InGaZnO4 in the amorphous phase, O atom (of a hydroxyl; neighbours Zn at 1.93 Å (which has 4 O), In at 2.13 Å (6 O), Zn at 2.17 Å (5 O); H at 0.979 Å; 0.98 Å from the defect) at interstitial H (charge +1; as a hydroxyl; nearest metals Zn at 2.2 Å, Zn at 2.4 Å, In at 2.5 Å, Ga at 2.7 Å and Ga at 2.8 Å) | r2SCAN with a full core hole (remark: such values missed their lab check; a learned potential made the glass) | shift of the onset of the O K-edge absorption (relative to the same atom without the defect): 1.49 eV | shift of the centroid of the O K-edge absorption (relative to the same atom without the defect): 0.80 eV